We ran r²SCAN on V6FeAl [Pm-3, cubic] and found that its Curie point Tc is 119 K, its spin-wave stiffness is 1840 meV Å² and its Aex is 4.6 pJ/m.

We ran HSE06 with spin–orbit coupling on holes in Cs2Cd(SeO3)2 [R-3m] (remark: The holes are so heavy that they may hop rather than move in bands, which the calculation assumes) and found that its S at carrier concentration 1e+18 cm⁻³ and T = 300 K is 825 uV/K, its S at carrier concentration 1e+19 cm⁻³ and T = 300 K is 627 uV/K, its S at carrier concentration 1e+20 cm⁻³ and T = 300 K is 429 uV/K and its S at carrier concentration 1e+21 cm⁻³ and T = 300 K is 232 uV/K.

When the 193Ir Mössbauer spectrum of Cs2LiIrBr6 [P-3m1] is calculated with r2SCAN+rVV10, the electric quadrupole splitting at the iridium nucleus is 0.05 mm/s, the principal EFG component Vzz at the Ir site is 0.34 ×10²¹ V/m² and the quadrupole asymmetry parameter for iridium is 0.00.

We ran r2SCAN with HSE06 band edges on Cr replacing Sn in rutile tin dioxide (in the growth regime where the defect forms most readily) and found that its defect formation enthalpy with the Fermi energy at midgap is 0.92 eV.

When Co replacing Mg in cubic magnesium germanide is calculated with HSE, the E(0/-) - E_VBM is 0.33 eV and the E_CBM - E(0/-) is 0.18 eV.

We ran r²SCAN on Ba12Au6Sn [Im-3, cubic] and found that its quadrupole asymmetry parameter for barium is 0.93, its principal EFG component Vzz at the Au site is 22.8 ×10²¹ V/m² and its quadrupole asymmetry parameter for gold is 0.90.

We ran r²SCAN on Ba2Ag4Sn3Sb [P-4m2, tetragonal] and found that its universal anisotropy is 0.14.

We ran r²SCAN on cesium indium pyrophosphate [P2_1/c, monoclinic] (at T = 300 K) and found that its grain-interior phonon thermal conductivity parallel to a at 100 nm grain size is 0.80 W/(m K) and its lattice thermal conductivity along the b axis within a single 100 nm grain is 0.74 W/(m K).